Computed values

crystal	functional	remark	result
SrTiO3(100) on a Ba2MgWO6(100) substrate	r²SCAN+rVV10 with HSE06 band edges	-	VBO (SrTiO3 − Ba2MgWO6) 0.505 eV; CBO (SrTiO3 − Ba2MgWO6) -0.449 eV
Au(111)/In4Te3(010)	r²SCAN+rVV10	this method failed a lab check: work of separation	work of separation per unit area 0.715 J m-2
F-43m BP(111)A on Pmc21 InGaN2(010) [wurtzite (10-10)], fit 2	r²SCAN+rVV10 with HSE06 band edges	-	VBO (BP − InGaN2) 1.05 eV; CBO (BP − InGaN2) 1.40 eV
PtCoO2(11-20)/TaC(100)	r²SCAN+rVV10	-	work of separation per unit area 2.26 J m-2; shortest interatomic distance across the interface 2.15 angstrom; CPD 1.26 eV
PbSe(100)/PbS(100)	r²SCAN+rVV10	-	work of separation per unit area 0.762 J m-2; shortest interatomic distance across the interface 3.01 angstrom; interface dipole potential step ΔV -0.0772 eV
V2Se9(110) on an AlInN2(100) [wurtzite (11-20)] substrate	r²SCAN+rVV10 with HSE06 band edges	-	VBO (V2Se9 − AlInN2) 0.800 eV; CBO (V2Se9 − AlInN2) -0.181 eV
In0.0625Ga0.9375Sb/In0.0625Al0.1875Ga0.75Sb on InAs(001)	HSE06 + SOC	-	CBO (In0.0625Al0.1875Ga0.75Sb − In0.0625Ga0.9375Sb) 0.179 eV; VBO (In0.0625Ga0.9375Sb − In0.0625Al0.1875Ga0.75Sb) 0.0780 eV; theoretical band gap E_g of In0.0625Ga0.9375Sb 0.516 eV; theoretical band gap E_g of In0.0625Al0.1875Ga0.75Sb 0.774 eV
InOBr/GaGeTe heterobilayer	r²SCAN+rVV10 with HSE06 band edges	-	CBO (InOBr − GaGeTe) -0.511 eV